| formula | space group | system | method | remark | ΔH_f (E_F = E_VBM + E_g/2) [eV] |
|---|---|---|---|---|---|
| Ba2CaPd3O6 (barium calcium palladium oxide) | Fmmm | O monovacancy (V_O), Wyckoff position 32p (0.19, 0.12, 0.4), under the most favorable growth conditions for the defect | r2SCAN with HSE06 band edges | further charges may be stable | 1.65 |
| MgCdSi2P4 | I-4 | Cd antisite on the Mg site (Cd_Mg), at the chemical potential limit most favorable to the defect | r2SCAN with HSE06 band edges | - | 0.04 |
| barium aluminum borate difluoride | P-62c | O monovacancy (V_O), at the chemical potential limit most favorable to the defect | r2SCAN with HSE06 band edges | further charges may be stable | 2.01 |
| calcium selenogallate | Fddd | Ga monovacancy (V_Ga), Wyckoff site 32h, x = 0.08, y = 0.3, z = 0.25, growth conditions giving the lowest defect formation energy | r2SCAN with HSE06 band edges | further charges may be stable | 1.56 |
| K5AuP2 (potassium gold phosphide) | P63/mmc | Er at the Au position (Er_Au), at the chemical potential limit most favorable to the defect | r2SCAN+rVV10 with HSE06 band edges | - | 3.05 |
| Cd4Te3S | Pmn21 | N at the S position (N_S), at the chemical potential limit most favorable to the defect | r2SCAN+rVV10 with HSE06 band edges | - | 2.51 |
| Rb2Hg3S4 | Ibam | interstitial Rb, in the growth that favours it most | r2SCAN+rVV10 with HSE06 band edges | further charges may be stable | 1.98 |
| Zr5Ti7O24 (zirconium titanium oxide) | Pc | Ti monovacancy (V_Ti), 2a site (0.35, 0.08, 0.75), most favorable growth conditions for the defect | r2SCAN with HSE06 band edges | - | 3.60 |
| As2SeS2 | P21/c | Sn at the As position (Sn_As), Wyckoff 4e, fractional coordinates (0.29, 0.67, 0.98), defect formation energy minimized over allowed chemical potentials | r2SCAN+rVV10 with HSE06 band edges | - | 0.99 |
| Nb3Sb2Te5 | I-43m | interstitial H (H_i), at the chemical potential limit most favorable to the defect | r2SCAN with HSE06 band edges | - | 1.49 |
| Ca5(BO3)3F | Cm | B monovacancy (V_B), 2a site (0.35, 0, 0.68), most favorable growth conditions for the defect | r2SCAN with HSE06 band edges | - | 2.43 |
| Lu2Ti4O11 (lutetium titanium oxide) | C2/c | Cr at the Ti position (Cr_Ti), 8f position, fractional coordinates 0.11, 0.02, 0.82, synthesis conditions most favouring the defect | r2SCAN with HSE06 band edges | further charges may be stable | 0.28 |